Computed values

Ti2TaAu2B4 in P21/m was studied in r²SCAN, where its shear modulus equals 107 GPa and its Young's modulus equals 274 GPa.
Dy9Y6H4O15F11 in Cm was studied in r²SCAN, where its bulk modulus equals 145 GPa.
Ti3H5O in P-3m1 was studied in r²SCAN, where its net magnetic moment equals 0.00 μB/atom.
Within HSE, ScAsO3 in R-3 is found to have a calculated band gap of 4.15 eV.
Within r²SCAN, AgScInO3(OH) in P2_1/m is found to have a density of 5.52 g/cm³, an energy above competing phases of 49 meV/atom and a cohesive energy of 4.86 eV/atom.
Lu12Zr10GeSiO42 in Cm was studied in r²SCAN, where its shear modulus equals 26 GPa and its Young's modulus equals 73 GPa.
Lu6Nb3C8 in P1 was studied in r²SCAN, where its formation energy equals -0.63 eV/atom.
The (0001) surface of Ga2O3 in P-3m1 was studied in band alignment in G0W0 (on r2SCAN's bands) (remark: the crystal distorts in a learned potential), where its ionisation energy by G0W0 equals 10.09 eV and its electron affinity by G0W0 at the most stable face equals 7.48 eV. Experimentally, Ga2O3 (C2/m) has an electron affinity of 4 eV.